Computed values

Within HSE06 ΔSCF on r2SCAN+rVV10 geometries, a surface Al atom (bonded to F and 4 O, and to O of the adsorbate; 1.8 Å below the adsorbate-free surface's top heavy atom) beside intact adsorbed MeOH on a-Al2O3 (7.2 F/nm²) (coverage 0.90 per nm²) (remark: its lab check passed, but had no case like this; one small patch, and a learned potential made the glass; the surface is metastable, as it has a lower form; its calibration, in a metal, may not carry over) is found to have a BE(Al 2p3/2) relative to E_vac of the surface prior to adsorption (single-line experimental calibration) of 81.91 eV. Within r2SCAN, substitutional P on Si sites at the (131) twin boundary in C54 TiSi2 (1.37 solute atoms per nm², with a the shortest axis and c the longest) is found to have a closest P-Ti approach of 2.50 Å, a closest P-Si approach of 2.50 Å, a P solute Bader net charge of -1.33 e and a normal expansion relative to the clean grain boundary of 0.01 Å.